{"compound": "trigonal BaAlSiH", "space_group": "P3m1", "system": "ε_biax = -2.4% in the (0001) plane", "method": "DFT-PBE", "computed bandgap [eV]": 0.80}